{"formula": "α-cristobalite SiO2(101) with 4.9 single silanols per nm²", "case": "band of the bend of CH bonded to two C and Ru (the 2nd highest in wavenumber of 5 such; one mode per cell) at the reacting site before the step O-Ru(C5H5)* + H2O + H2O → O-Ru(OH)* + CpH + H2O (earlier: RuCp2 binds at O-H and loses Cp as CpH), 1.6 nm² cell", "xc": "GGA-PBEsol", "remark": "not checked against measurements", "infrared intensity (per cell, field normal to the surface) [km/mol]": 0.0}
{"formula": "chlorinated monoclinic-phase HfO2(-111), 2.3 nm⁻² terminal Cl plus 6.9 nm⁻² bridging Cl", "case": "recoil ejection of HfCl from the surface, centre-of-mass kick of 22.82 eV on HfCl along the outward normal, anchored by 5 Hf-O and 1 Hf-Cl bonds, Hf 2.30 Å under the highest atom, 1.31 nm² cell, 0 K, one trajectory, fragment defined as the kicked atoms plus attached ligands, excluding any that came off", "xc": "r2SCAN molecular dynamics", "magnetic moment within the departing fragment's atomic spheres (at 109.73 fs) [μB]": 0.00, "magnetic moment within the departing fragment's atomic spheres (at 139.9 fs) [μB]": 0.00, "magnetic moment within the departing fragment's atomic spheres (at 172.9 fs) [μB]": 0.00, "magnetic moment within the departing fragment's atomic spheres (at 211.9 fs) [μB]": 0.00, "magnetic moment within the departing fragment's atomic spheres (at 259.9 fs) [μB]": 0.00, "magnetic moment within the departing fragment's atomic spheres (at 307.9 fs) [μB]": 0.04}